Calculations on the point defect Ni_Co in CaF2-type cobalt disilicide (1 of 8 replaced) with DFT (PBE) yield a density of states within about 0.4 eV of the Fermi energy of 0.298 states/eV per atom.

Calculations on trigonal Sn₂SSeTe₂ (P3m1) with DFT (LDA) yield a density of states within about 0.4 eV of the Fermi energy of 0.411 states/eV per atom, an arithmetic mean of the Voigt and Reuss shear moduli of 13.39 GPa, an E_Hill of 35.88 GPa, an elastic tensor component C11 of 82.42 GPa, an elastic tensor component C12 of 43.20 GPa and an elastic tensor component C13 of 22.22 GPa.